Compound & Space group & Case & Theory & Remark & Result \\
\hline
wurtzite AlN & P63mc & Hf on Al's site next to Zn on Al's site, charge +1, spin 1/2, about Cs symmetry, nucleus: N with 3 Al at 1.90 Å and 1 Zn at 2.19 Å, with the most spin & DD-PBE0 on HSE06 geometries & - & a_iso(¹⁴N) 16.1 MHz; axial part b of the ¹⁴N hyperfine interaction (A∥ = a_iso + 2b) 29.1 MHz; ¹⁴N nuclear quadrupole coupling constant 5.42 MHz; site spin magnetisation (Voronoi-cell integration) 0.606 electrons \\
h-boron nitride & - & Si_B-V_B complex, at the measured lattice, charge -1, spin 1/2, about C1 symmetry, nucleus: N with 3 B at 1.44 to 1.47 Å, 2.44 Å from the atom with the most spin & PBEsol on HSE06 geometries & - & a_iso(¹⁴N) 9.90 MHz; axial part b of the ¹⁴N hyperfine interaction (A∥ = a_iso + 2b) 1.79 MHz; ¹⁴N nuclear quadrupole coupling constant 0.10 MHz; site spin magnetisation (Voronoi-cell integration) 0.029 electrons \\
wurtzite gallium(III) nitride & - & Mn_Ga-V_Ga complex, charge -3, spin 2, about Cs symmetry, nucleus: N with 1 Mn at 1.83 Å and 2 Ga at 1.87 Å, 1.83 Å from the atom with the most spin & DFT-HSE06 & may be spin-contaminated & a_iso(¹⁴N) -0.91 MHz; axial part b of the ¹⁴N hyperfine interaction (A∥ = a_iso + 2b) -4.62 MHz; ¹⁴N nuclear quadrupole coupling constant -2.03 MHz; asymmetry parameter η 0.88; site spin magnetisation (Voronoi-cell integration) -0.255 electrons; s-orbital spin population in the atom's PAW sphere -0.006 electrons \\